Computed values

Formula & System & Method & Remark & d_min(Ti–X), X = any neighbouring atom [Å] \\
\hline
an extra Ti atom in amorphous AlN & charge +3, mean over cells' lowest sites & r2SCAN & this method missed its lab check; a learned potential made the glass; charge or spin leaves the guest in some cells & 1.92 \\